Computed values

Task: estimate the r2SCAN result for potassium thallium fluoride (K₃TlF₄) (Amm2).
Answer: valence-band separation Ev1 − Ev2 2.76 eV

Q: What does r2SCAN give for GeO2 (Cc)?
A: The valence-band separation Ev1 − Ev2 is 0.09 eV.

Q: What does r2SCAN+rVV10 give for strontium gold scandium telluride (SrAuScTe₃) (Cmcm)?
A: The valence-band separation Ev1 − Ev2 is 0.11 eV.

Task: estimate the r2SCAN+rVV10 result for rubidium dysprosium zirconium sulfide (Rb₃Dy₃ZrS₈) (R3̄m).
Answer: valence-band separation Ev1 − Ev2 0.00 eV

Q: What does r2SCAN give for YAcGeO₅ (C2/c)?
A: The valence-band separation Ev1 − Ev2 is 0.16 eV.

Q: What does r2SCAN+rVV10 give for strontium cadmium bismuth fluoride (SrCdBiF) (P4/nmm)?
A: The valence-band separation Ev1 − Ev2 is 0.00 eV.

Q: What does r2SCAN+rVV10 give for potassium praseodymium holmium selenide (K₃Pr₂HoSe₆) (C2/m)?
A: The valence-band separation Ev1 − Ev2 is 0.00 eV.

Task: estimate the r2SCAN+rVV10 result for lithium dysprosium holmium telluride (Li₄Dy₃HoTe₈) (R3̄m).
Answer: valence-band separation Ev1 − Ev2 0.00 eV

Task: estimate the r2SCAN+rVV10 result for barium zirconium sulfide (Ba₆ZrS₈) (Fm3̄m).
Answer: valence-band separation Ev1 − Ev2 0.00 eV

Task: estimate the r2SCAN+rVV10 result for SiOCl₂ (P1̄).
Answer: valence-band separation Ev1 − Ev2 0.11 eV

Q: What does r2SCAN+rVV10 give for C₁₅H₁₀F₃N₅O₂ (P1̄)?
A: The valence-band separation Ev1 − Ev2 is 0.15 eV.

Q: What does r2SCAN give for MgAl₂O₄ (magnesium aluminium oxide) (P3m1)?
A: The valence-band separation Ev1 − Ev2 is 0.00 eV.

Task: estimate the r2SCAN result for RhPTe (Pbca).
Answer: valence-band separation Ev1 − Ev2 0.10 eV

Task: estimate the r2SCAN+rVV10 result for lithium lead tin bromide (Li₂PbSnBr₆) (R3).
Answer: valence-band separation Ev1 − Ev2 0.43 eV

Q: What does r2SCAN give for potassium indium fluoride (KInF₃) (C2/m)?
A: The valence-band separation Ev1 − Ev2 is 2.68 eV.

Q: What does r2SCAN give for NaLa2TaO6 (P21/c)?
A: The valence-band separation Ev1 − Ev2 is 0.00 eV.

Q: What does r2SCAN+rVV10 give for cesium gold bismuth arsenide (Cs₄Au₂BiAs) (Amm2)?
A: The valence-band separation Ev1 − Ev2 is 0.63 eV.

Task: estimate the r2SCAN result for corundum (aluminum(III) oxide).
Answer: valence-band separation Ev1 − Ev2 0.00 eV

Task: estimate the r2SCAN+rVV10 result for thallium tantalum chloride (TlTaCl₆) (C2/c).
Answer: valence-band separation Ev1 − Ev2 0.00 eV

Q: What does r2SCAN give for CaTaF₇ (calcium heptafluorotantalate) (P2₁/m)?
A: The valence-band separation Ev1 − Ev2 is 0.07 eV.

Q: What does r2SCAN+rVV10 give for SrAgTeI (R-3m)?
A: The valence-band separation Ev1 − Ev2 is 0.00 eV.

Q: What does r2SCAN give for BaAuScS3 (P21/m)?
A: The valence-band separation Ev1 − Ev2 is 0.68 eV.

Task: estimate the r2SCAN+rVV10 result for TlH₂Br₃ (C2/c).
Answer: valence-band separation Ev1 − Ev2 0.02 eV

Q: What does r2SCAN+rVV10 give for KTlSiS₃ (C2/m)?
A: The valence-band separation Ev1 − Ev2 is 0.21 eV.